First-principles data

VMnB3 (space group Cmcm)
functional: r2SCAN
intraband plasma frequency: 3.48 eV
root-mean-square Fermi velocity: 3.31 ×10⁵ m/s
product of electrical resistivity ρ and carrier mean free path λ: 14.8 ×10⁻¹⁶ Ω m²
minimum plasma frequency: 2.34 eV
ω_p,max: 4.28 eV
ρ × λ (best axis): 9.79 ×10⁻¹⁶ Ω m²

ErMnSi (space group Pnma, No. 62)
functional: r2SCAN
M_tot (excl. 4f): 0.00 μB per formula unit

Cu5Zn3 (space group Cmmm, No. 65)
functional: r2SCAN
unscreened free-electron (Drude) plasma energy: 9.22 eV
minimum unscreened plasma energy over polarizations: 9.08 eV
energy of the lowest plasmon mode: 11.89 eV
localized surface plasmon resonance quality factor −ε_1/ε_2 at 633 nm: 6.9
solar-weighted absorptance of an optically thick sample: 16 %
luminous transmittance T_lum for a 10 nm thin film: 57 %

SrMg5Au2 (space group Immm, No. 71)
functional: r2SCAN
C11: 59.4 GPa
C12: 34.9 GPa
C13: 37.9 GPa
C22: 89.9 GPa
C23: 29.8 GPa
C33: 71.5 GPa